DFT-LDA run on Sc2TaNbO8 (I-4) (remark: doubtful: it includes the strain energy of another functional's geometry) finished: ScNbO4–ScTaO4 mixing energy (I41/a endmembers as reference) = 0.283 meV atom⁻¹